We ran WC on a neutral Au vacancy defect (VAu) (next to 6 Au and 8 Zn) in Zn3Au4Ni in P4/mmm, #123 (32-atom cell, from the pure elements) (remark: doubtful: it includes the strain energy of another functional's geometry) and found that its formation enthalpy is 1.37 eV.
When substitutional Y on the In site (YIn) in InN in F-43m, #216 (1 in 16) is calculated with r2SCAN meta-GGA (remark: doubtful: it includes the strain energy of another functional's geometry), the ΔE_sub is -3.09 eV.
When substitutional Ag on the In site (AgIn) in In2PtCa8 in P-1, #2 (1 in 6) is calculated with GGA-PBEsol, the DOS near EF (about ±0.4 eV) is 0.778 states/eV per atom.
We ran GGA-PBEsol on scheelite VEuO4 and found that its a is 5.075 Å, its unit cell dimension c is 11.34 Å, its calculated density is 6.073 g cm⁻³, its mean NN distance is 1.835 Å and its shortest interatomic distance is 1.722 Å.